According to PBEsol, the (010) surface of Bi4PO4Cl [C2/m] (3.8 Å film) has a calculated minimum vertical band gap of 1.065 eV.